DFT results

crystal & method & remark & ω$_{max}$(Γ) [cm-1] \\
\hline
O1-nickel dioxide & PET-MAD-S 1.6+D3(BJ) (machine-learned potential) & without LO-TO splitting & 652 \\